Calculated properties

At the rev-vdW-DF2 level, Ru(dmbd)(CO)3 adsorbed on Al-terminated RuAl(100) precovered with 22.3 Ru per nm² (1.61 nm² cell, dmbd: 2,3-dimethylbutadiene) (remark: an adsorbed state may be short-lived; it may split as it lands; the search may have missed a lower arrangement of the layer) shows a minimum Ru-Ru bond length between adsorbate and surface of 2.75 angstrom, a minimum adsorbate–surface C–Ru distance of 2.00 angstrom, a minimum adsorbate–surface H–Ru distance of 1.98 angstrom, a minimum adsorbate–surface O–Ru distance of 2.28 angstrom, a longest C-C bond length in the adsorbate of 1.52 angstrom and a C–H bond length in the adsorbate of 1.15 angstrom.
At the rev-vdW-DF2 level, Ru(Me-amd)2(CO)2 adsorbed on Ru(0001) precovered with 5.7 NH per nm² (1.59 nm² cell, Me-amd: N,N'-dimethylacetamidinate) shows a minimum Ru-Ru bond length between adsorbate and surface of 2.77 angstrom, a minimum adsorbate–surface N–Ru distance of 2.14 angstrom, a minimum adsorbate–surface H–Ru distance of 2.01 angstrom, a minimum adsorbate–surface C–Ru distance of 2.02 angstrom, a longest C-N bond length in the adsorbate of 1.48 angstrom and a r(C–C) within the adsorbate of 1.51 angstrom.